First-principles data

With PET-MAD-S 1.6 (machine-learned potential), we obtain for hexagonal SnTaS2 (P63/mmc, hexagonal) a lowest optical phonon at the zone centre (negative if imaginary) of 15.78 cm⁻¹.

Calculations on rhombohedral MoTi2ZrN4 (R3m, rhombohedral) (at 3 GPa) with SCAN yield a density of states within about 0.2 eV of the Fermi level of 0.438 states/eV per atom.

Calculations on trigonal Ga3B5N6P2 (P3m1, trigonal) with rVV10 yield a volume of 13.8 Å³ per atom.

With PET-OMAD-S (machine-learned potential), we obtain for monoclinic ordered TiSi0.875Ge0.125 (P2/m, monoclinic) (+2.4% uniaxial deformation along [100]) a volume of 14.4 Å³ per atom.